At the DFT (PBEsol) level, Ba2AsH (space group P4/nmm) shows an elastic Debye temperature of 210.9 K.

At the r2SCAN meta-GGA level, Y3Lu3Al2N (space group Fmm2) shows an elastic Debye temperature of 303.9 K.